Task: estimate the PET-MAD-S 1.6 (machine-learned potential) result for VTi2Si2Ge (Cmmm).
Answer: bulk modulus B 132 GPa

Task: estimate the GGA-PBEsol result for Cs2TeF4Br2 (I4/mmm).
Answer: bulk modulus B 12 GPa

Task: estimate the PET-OMat-S (machine-learned potential) result for Pt4Mo (I4/m).
Answer: bulk modulus B 258 GPa

Task: estimate the GGA-PBEsol result for ordered Ga0.8Al0.2As (R3m).
Answer: bulk modulus B 70 GPa

Q: What does GGA-PBEsol give for FeTa5 (Cmmm)?
A: The bulk modulus B is 219 GPa.

Q: What does rVV10 give for AgCuN2C2O2 (C2/m)?
A: The bulk modulus B is 24 GPa.

Q: What does GGA-PBEsol give for Al6Sn5 (R-3c)?
A: The bulk modulus B is 55 GPa.

Task: estimate the GGA-PBEsol result for ordered Cd0.8Zn0.2S0.6Se0.4 (Imm2).
Answer: bulk modulus B 59 GPa

Task: estimate the HSE result for Zn6CuHf (P4/mmm).
Answer: bulk modulus B 97 GPa

Q: What does PET-OMat-S (machine-learned potential) give for SnScMg2 (P4/mmm)?
A: The bulk modulus B is 53 GPa.

Q: What does PET-OMAD-S (machine-learned potential) give for Hg2Mg4Te5S (P1)?
A: The bulk modulus B is 38 GPa.

Task: estimate the PET-OMAD-S (machine-learned potential) result for CuO (P4_2/mmc).
Answer: bulk modulus B 150 GPa